With HSE06 ΔSCF on r²SCAN+rVV10 geometries, we obtain for a surface Hf atom (bonded to 6 O, and to N of the adsorbate; 1.5 Å below the adsorbate-free surface's top heavy atom) beside intact adsorbed SiH(NMe2)3 on hydroxylated monoclinic HfO2(-111), with 2.3 terminal OH and 2.3 bridging OH per nm² (coverage 0.76 per nm²) (remark: its lab check passed, but had no case like this; less sure for a transition metal in a compound) a Hf 4f7/2 BE shift from the substrate signal of 0.22 eV.
With r²SCAN ΔSCF on r²SCAN+rVV10 geometries, we obtain for a Hf atom (in C6H19AlHfN3O2; bonded to O and 3 N) of the adsorbed product of the step Al-O-H* + Hf(NMe2)4 → Al-O-Hf(NMe2)3* + HNMe2 (earlier: AlMe3 monomer binds at O-H and loses Me as CH4, then H2O replaces the grafted group's Me with OH, releasing CH4 (twice)) on (101) surface of α-cristobalite SiO2 with a single-silanol density of 4.9 nm⁻² (areal coverage of 0.61 per square nanometer) (remark: not checked against measurements; the product may have lower forms; less sure for a transition metal in a compound) a XPS chemical shift of Hf 4f7/2 with respect to Hf bonded to 4 N in TDMAHf vapor of 0.63 eV, an initial-state part of the Hf 4f7/2 shift (relative to Hf bonded to 4 N in gaseous Hf(NMe2)4) of 1.00 eV and a final-state (screening) part of the Hf 4f7/2 shift (relative to Hf bonded to 4 N in gaseous Hf(NMe2)4) of -0.37 eV.